At the r²SCAN on r²SCAN+rVV10 geometries level, one Ar atom in Al3O3N glass (most stable location in one simulation box, center-to-nearest-atom distance in undisturbed glass: 2.08 Å, shortest contact: Ar···Al 2.39 Å) (remark: not checked against measurements; a learned potential made the glass) shows a solution energy (from the free gas, negative if bound) of 2.54 eV.
According to DFT-PBEsol, perovskite CaTiO3 with 2 La for Ca and 2 Ga for Ti in 8 formula units (one quasi-random cell, stress-free, space group Pm, pseudocubic axes a ≤ b ≤ c) (remark: not checked against measurements; the perovskite cell's tilts and polarity may come from its cation order) has a mean bond angle at the anions that join octahedra of 154.9 degrees and a largest deviation of a cell angle from 90° of 0.6 degrees.
According to r²SCAN-D4//ωB97X-D3(BJ), the gas-phase ion-pair formation e⁻ + AlCl2(NEt2) → AlCl(NEt2)⁺ + Cl⁻ + e⁻ (remark: not checked against measurements) has a thermochemical threshold energy at 0 K of 7.93 eV.
At the transition-state theory on rev-vdW-DF2//r²SCAN+rVV10 level, the reaction HfCl4 → HfCl3* + Cl* at a full inhibitor layer of aniline (bound by aniline + OH* → C6H6N* + H2O; 4.2 per nm²) on a-HfO2 with an OH site density of 6.7 sites/nm² (at a gas pressure of 10 Pa, in a 1.19 nm² simulation cell) (remark: not checked against measurements; an unconfirmed saddle; one patch of a glass that a learned potential made; other bonds change too; with estimated vibrations) shows a log10 of the rate constant of the reaction from the adsorbed state in s⁻¹ (250 °C) of -7.4.
According to DFT-PBEsol, a 2-atom Au cluster on bare α-Al2O3(0001) (unreacted with the surface) (remark: the same calculation in r2SCAN+rVV10 missed its lab check; the flat form isn't level) has an energy of the heaped or upright form less the flat-lying form of 0.35 eV.
According to HSE06 on r²SCAN+rVV10 geometries, monoclinic (P21/c) HfO2 with Gd on 12.5% of the cation sites, Ge on 6.25% of the cation sites and compensating vacancies on 3.12% of the O sites (stress-free, one quasi-random Hf26Gd4Ge2O62 cell) (remark: not checked against measurements; a more distorted form of the stress-free monoclinic phase is lower; 4f levels left out) has a calculated band gap (counting any defect levels) of 5.23 eV.
At the LC-ωPBE-D3(BJ)/SMD//B3LYP-D4 level, aqueous Sn–N bond cleavage by H2O2 (O–O bond intact) in the Sn(OH)3-NHSn(OH)3 cluster model of an oxidized tin nitride surface (3 extra explicit H2O, [etchant] = 1 M, incoming ligand coordinates to the metal first) (remark: this method missed its lab check; a lower path may exist; the metal has fewer neighbors than in many solids, so may react far more easily than its film; the metal may hold too few waters; ωB97M-V's barriers on metals are below measured ones; forms with a further bridge, which can be much lower, were left out) shows a Gibbs energy barrier at 25 °C (largest rise from the reactants or any minimum reached first) of 108.2 kJ/mol and a log10 of the Eyring rate per bond in s⁻¹ (25 °C, 1 mol/L of etchant) of -6.2.
According to r²SCAN+rVV10, the reaction Si-CH3 + NH3 → Si-NH2 + CH4 of one molecule with one Si-CH3 bond in hydrogenated amorphous silicon carbonitride (SiCN:H) with 39% H (modelled as Si36N22C28H54) (at one 1.87 Å bond picked as typical, with the attacked Si bonded to 2 N and 2 C, and the leaving C to 3 H and 1 Si at angles of 110°, 111° and 113° to the bond) (remark: the glass is a bond-switching model) has a zero-point correction to the energy of the molecule beside the bond before it reacts (relative to the free gas and the empty glass) of 0.12 eV, a zero-point correction to the transition-state energy (relative to the free gas and the empty glass) of -0.03 eV and a zero-point correction to the reaction energy (from the free gas and the empty glass, with the by-product removed to the gas) of 0.01 eV.
At the RPBE on r²SCAN+rVV10 geometries level, single Ti atom on freestanding pristine monolayer InSe (remark: not checked against measurements; a trap on the path costs more to leave; the highest hop lies on one face, not in the crossing; assumes that the spin changes freely) shows a barrier to pass through the sheet from where it lands of 0.07 eV.
At the r²SCAN+rVV10 level, a surface Rh atom (bonded to 9 Rh, and to Co of the adsorbate; level with the adsorbate-free surface's top heavy atom) beside the adsorbed product of the step CoCp(CO)2 → Co(C5H5)(CO)* + CO* on clean Rh(111) (coverage 1.01 × 10¹⁴ cm⁻²) (remark: the product may have lower forms) shows a shortest bond length Rh-Rh of 2.64 Å, a longest bond length Rh-Rh of 2.71 Å and a bond length Rh-Co (to the adsorbate) of 2.40 Å.
At the r²SCAN+rVV10 level, a substrate-free Hf0.5Zr0.5O2 film 8 cation layers thick, cut parallel to the (101) plane of the monoclinic P21/c crystal (clean surfaces, Hf and Zr occupying alternate lattice planes) (remark: not checked against measurements; the k-mesh can miss a band edge) shows an ionisation energy (mean of both faces) of 6.36 eV, an electron affinity (mean of both faces) of 1.73 eV and a calculated band gap (counting any surface states) of 4.62 eV.
According to DFT (r2SCAN), a Ga atom (bonded to 4 O; 3.66 Å from the defect) at an O vacancy holding one H (charge -1; as H on metal; the missing O was bonded to 3 Ga; nearest metals Ga at 1.8 Å, Ga at 1.9 Å, Ga at 2.2 Å, Ga at 3.3 Å and Ga at 3.9 Å) in In-Ga-O in the amorphous phase (In:Ga at. ratio 1:5) (remark: not checked against measurements; a learned potential made the glass; metals trap two of the electrons, and in HSE06 such forms are almost never as stable as charge +1; without the cell's charged background, about 0.2 eV higher per unit of positive charge; with the core hole its sign may differ) has an initial-state Ga 1s binding-energy shift (relative to its element's mean in the defect-free film) of -0.37 eV and an initial-state Ga 1s binding-energy shift (relative to the same atom without the defect) of -0.04 eV.
At the r²SCAN+rVV10 level, Se-substitutional Cl in freestanding ML 1T-HfSe2 (remark: a shallow level, mostly set by the cell's size; depends on the cell's size; such values missed their lab check) shows a transition level above valence band (+1/0) of 0.76 eV, a transition level below conduction band (+1/0) of 0.19 eV and a transition level relative to the vacuum level (+1/0) of -5.14 eV.
At the PW6B95-D3(BJ)//ωB97X-D3(BJ) level, the prereactive complex (MoOF4 + SiF(OH)(OSiH3)2 → MoO(OSiF(OSiH3)2)F3 + HF, gas phase) (singlet; second reactant: a molecular model of a silanol beside a fluoride; surface modeled: silica) (remark: not checked against measurements) shows an enthalpy at 298 K relative to the separated reactants of -72.5 kJ/mol.
According to r²SCAN+rVV10, B1-phase GaN with Ca occupying 25% and Hf occupying 25% of cation sites (σ = 0, single SQS configuration, Ga24Ca12Hf12N48) (remark: not checked against measurements) has a lattice constant a of 4.544 Å.
At the r²SCAN+rVV10 level, a shorted capacitor of polar (Pca21) ZrO2 (001) between Mo(110) electrodes (6 cation planes thick, bcc Mo strained to fit the film, abrupt single-domain model, polarization counted from cubic fluorite, at the interface that the polarization points toward) (remark: not checked against measurements; the film reconstructed here) shows an areal density of contacts from the film's O to the electrode's Mo of 11.3 per nm², a shortest length of contacts from the film's O to the electrode's Mo of 2.08 Å, a mean length of contacts from the film's O to the electrode's Mo of 2.16 Å, an areal density of contacts from the film's Zr to the electrode's Mo of 27.5 per nm², a shortest length of contacts from the film's Zr to the electrode's Mo of 2.79 Å and a mean length of contacts from the film's Zr to the electrode's Mo of 3.23 Å.
According to DFT (r2SCAN), an O atom (bonded to 4 Zn; 3.45 Å from the defect) at an O vacancy holding one H (charge -1; as H on metal; the missing O was bonded to 1 In and 3 Zn; nearest metals Zn at 1.9 Å, Zn at 2.0 Å, Zn at 2.1 Å, In at 2.1 Å and Zn at 3.0 Å) in In-Zn-O in the amorphous phase (In:Zn at. ratio 1:3) (remark: not checked against measurements; a learned potential made the glass; it may ionize in a larger cell; metals trap two of the electrons, and in HSE06 such forms are almost never as stable as charge +1; without the cell's charged background, about 0.2 eV higher per unit of positive charge; with the core hole its sign may differ) has an initial-state O 1s binding-energy shift (relative to its element's mean in the defect-free film) of -0.22 eV and an initial-state O 1s binding-energy shift (relative to the same atom without the defect) of -0.14 eV.
According to ωB97M-V//r²SCAN+rVV10, the reaction In* + 3 Hacac(g) → In vacancy holding 3 H + In(acac)3(g) at a top In atom (originally bonded to 5 O) on clean bixbyite In2O3(111) (simulation cell with a 1.78 nm² cross-section parallel to the surface) (remark: r2SCAN+rVV10 missed its lab check on which materials etch) has an overall reaction energy per atom removed of -1.20 eV.
According to RPBE//rev-vdW-DF2, the reaction AlI3* + NiCl2* → AlClI3* + NiCl* on Al/Ni-terminated NiAl(110) (remark: this method puts whole depositions too far uphill; an adsorbate has partly split) has a reaction energy (each species adsorbed separately) of -0.07 eV.
According to r²SCAN on r²SCAN+rVV10 geometries, the adsorbed product of the step O-H* + Si2Cl6 → O-Si(SiCl3)Cl2* + HCl (SiCl3 = trichlorosilyl) on amorphous SiO2 with 4.1 OH per nm² (coverage 0.69 per nm²) (remark: one small patch, and a learned potential made the glass; the surface is metastable, as it has a lower form; the product may have lower forms) has a shift of the vacuum level by the adsorbate (relative to the adsorbate-free surface) of 0.16 eV.
According to hybrid DFT (HSE06), interstitial hydrogen in amorphous indium gallium zinc oxide (In:Ga:Zn = 5:1:3) (mean over 8 sites with 2 In around the site, Fermi level at the conduction band minimum, against ½H2) (remark: a learned potential made the glass; not checked against measurements) has a formation energy (charge -1, counting only the hydride at -1) of 1.46 eV.
At the optB88-vdW//rev-vdW-DF2 level, the N-transfer step from adsorbed N2O to the Mo(110) surface, N2O* → NO* + N* (remark: the same calculation in rev-vdW-DF2 missed its lab check; it probably has a faster way to split; only an estimate, as no saddle converged; a reactant or product has no intact minimum) shows an energy of the transition state relative to the gas-phase reactant of -2.45 eV.
At the r²SCAN+rVV10 level, reconstructed fluorinated β-Ga2O3(010) with terminal and bridging F after adsorption of 5.8 HF/nm² (simulation cell with a 1.37 nm² cross-section parallel to the surface) (remark: a rebuilt layer, which a real surface needn't reach; from a provisional projection) shows a mean ICOHP of the intact back bonds to Ga before the modification (lifted surface O bonded to 2 H of the added atoms) of -5.70 eV and a mean ICOHP of the intact back bonds to Ga after the modification (lifted surface O bonded to 2 H of the added atoms) of -4.19 eV.
According to harmonic transition-state theory on optB88-vdW//rev-vdW-DF2, the elementary step SiHN(CH3)2* → SiN(CH3)2* + H* over the silicon-terminated (021) facet of C49-phase TiSi2 (axis convention a < c < b) (remark: the same calculation in rev-vdW-DF2 missed its lab check on barriers) has a log10 of the forward rate constant in s⁻¹ (200 °C) of 10.5, a log10 of the forward rate constant in s⁻¹ (300 °C) of 11.3, a log10 of the forward rate constant in s⁻¹ (400 °C) of 11.8 and a log10 of the backward rate constant in s⁻¹ (300 °C, per site at unit coverages) of 6.9.